Computed values

Formula & Case & Theory & Remark & Result \\
\hline
PdPb2 on c-BN(001) & - & r2SCAN with HSE06 band edges & this method failed its lab check & n-type Schottky barrier height 3.05 eV; p-type Schottky barrier height 2.73 eV \\
RuAl(110) coating on Sc₂O₃(110) (bixbyite type) & - & r2SCAN+rVV10 with HSE06 band edges & - & n-type Schottky barrier height 2.30 eV \\
InP(001) contacted by NiGa & - & r2SCAN with HSE06 band edges & this method failed a lab check: a barrier's change between two contacts on one III–V crystal; this method failed a lab check: a barrier's change between two nitrides or other such compounds on Si or Ge & n-type Schottky barrier height 0.43 eV; p-type Schottky barrier height 0.91 eV \\
Au(111) coating on AlF₃(011̄2) (rhombohedral trifluoride type) & - & r2SCAN+rVV10 with HSE06 band edges & - & n-type Schottky barrier height 2.33 eV \\
CuZn(110) coating on Y₂Si₂O₇(110) (thortveitite type) & - & r2SCAN+rVV10 with HSE06 band edges & - & n-type Schottky barrier height 2.55 eV \\
TiSi₂(010) [Cmcm]/AlGaAs₂(001) [P4̄m2] [zincblende (100)] contact & - & r2SCAN+rVV10 with HSE06 band edges & this method failed a lab check: a barrier's change between two metals on one substrate & n-type Schottky barrier height 0.93 eV; p-type Schottky barrier height 0.82 eV \\
I4/mmm TaNi2(112) on Pnma LaBO3(101) & - & r2SCAN+rVV10 with HSE06 band edges & this method failed a lab check: a barrier's change between two metals on one substrate & n-type Schottky barrier height 2.33 eV; p-type Schottky barrier height 4.41 eV \\
Ge(111) contacted by YC₂ & - & r2SCAN with HSE06 band edges & this method failed its lab check & n-type Schottky barrier height 0.43 eV; p-type Schottky barrier height 0.22 eV \\
YSe(100) [Fm3̄m]/LuN(100) [Fm3̄m] contact & - & r2SCAN+rVV10 with HSE06 band edges & this method failed a lab check: a barrier's change between two metals on one substrate & n-type Schottky barrier height -0.13 eV; p-type Schottky barrier height 1.19 eV \\
1T-TaSe₂ contact to single-layer ZrS₂ & - & r2SCAN+rVV10 with HSE06 band edges & this method failed a lab check: a barrier's change between two contacts, against spectra & n-type Schottky barrier height 0.287 eV; p-type Schottky barrier height 1.699 eV \\
P4/mmm Sr2Nb5O9(001) on Cmc21 Si2N2O(010) & - & r2SCAN+rVV10 with HSE06 band edges & this method failed a lab check: a barrier's change between two metals on one substrate & n-type Schottky barrier height 2.56 eV; p-type Schottky barrier height 4.09 eV \\
Nb(110) coating on ThO₂(111) (fluorite type) & - & r2SCAN+rVV10 with HSE06 band edges & - & n-type Schottky barrier height 1.64 eV \\
P in place of Si at the interface of C54-TiSi2(010) on Si(001) & 1.35×10¹⁴ per cm² & r²SCAN & a nearly equal site gives another shift; an idealized interface; this method failed its lab check & electron barrier height 0.27 eV; φ_B,p 0.51 eV \\
4H-SiC(0001̄) contacted by VPt₃ & - & r2SCAN with HSE06 band edges & this method failed its lab check & n-type Schottky barrier height 1.10 eV; p-type Schottky barrier height 2.03 eV \\
Li(110) coating on SiC(112̄0) (4H structure) & - & r2SCAN+rVV10 with HSE06 band edges & - & n-type Schottky barrier height 1.55 eV \\
diamond(001) contacted by TiSi₂ & - & r2SCAN with HSE06 band edges & this method failed its lab check & n-type Schottky barrier height 3.71 eV; p-type Schottky barrier height 1.58 eV \\
AlP(001) contacted by ZrIr₂ & - & r2SCAN with HSE06 band edges & this method failed its lab check & n-type Schottky barrier height 0.68 eV; p-type Schottky barrier height 1.58 eV \\
YB₆(111) [Pm3̄m]/CaSb₂O₆(112̄0) [P3̄1m] contact & - & r2SCAN+rVV10 with HSE06 band edges & this method failed a lab check: a barrier's change between two metals on one substrate & n-type Schottky barrier height 1.54 eV; p-type Schottky barrier height 3.26 eV \\
PdHg(101) [P4/mmm]/SrSnO₃(010) [Pnma] contact & - & r2SCAN+rVV10 with HSE06 band edges & this method failed a lab check: a barrier's change between two metals on one substrate & n-type Schottky barrier height 1.09 eV; p-type Schottky barrier height 2.48 eV \\
InAlAs₂(001) contacted by Ni₃Si & - & r2SCAN with HSE06 band edges & this method failed its lab check & n-type Schottky barrier height 0.54 eV; p-type Schottky barrier height 0.82 eV \\
In₂AsP(001) contacted by ZrCu₅ & - & r2SCAN with HSE06 band edges & this method failed its lab check & n-type Schottky barrier height -0.14 eV; p-type Schottky barrier height 0.89 eV \\
Ga(010) coating on GaN(101̄0) (wurtzite type) & - & r2SCAN+rVV10 with HSE06 band edges & - & n-type Schottky barrier height 1.22 eV \\
P6/mmm TaB2(0001) on Pbca HfO2(010) & - & r2SCAN+rVV10 with HSE06 band edges & this method failed a lab check: a barrier's change between two metals on one substrate & n-type Schottky barrier height 1.32 eV; p-type Schottky barrier height 4.69 eV \\
CaTi₂O₄(001) [Cmcm]/Ar(110) [Fm3̄m] contact & - & r2SCAN+rVV10 with HSE06 band edges & this method failed a lab check: a barrier's change between two metals on one substrate & n-type Schottky barrier height 1.87 eV; p-type Schottky barrier height 8.55 eV \\